Computed values

formula; case; functional; remark; lower limit of log10 of the uptake rate on oxidised W over that on SiO2 (250 °C); upper limit of log10 of the uptake rate on oxidised W over that on SiO2 (250 °C)
WO₃ (amorphous, OH: 4.1 nm⁻², W native oxide model) vs SiO₂ (amorphous, OH: 4.1 nm⁻²); initial uptake of (ethylcyclopentadienyl)(pyrrolyl)ruthenium with no inhibitor, precursor supplied at 10 Pa; transition-state theory on optB88-vdW//r²SCAN+rVV10 (no better than guessing on published processes); "r2SCAN+rVV10 missed its lab check on sticking probabilities; first steps on ideal surfaces, not a film's selectivity; one patch of a glass that a learned potential made; the limits are for a further step that takes 1 s or no time; the slab has a lower form; this approach missed its lab check on selectivity; uptake on SiO2 is rough"; 0.0; 2.4